First-principles data

CoCrIr2 [Pmmn, no. 59]
functional: r2SCAN
d ln μ/d ln V of the magnetic moment μ: 2.39
bulk modulus (K): 234 GPa

BaCuF6 [R-3m]
functional: r2SCAN
d ln μ/d ln V of the magnetic moment μ: 0.02
bulk modulus (K): 52.4 GPa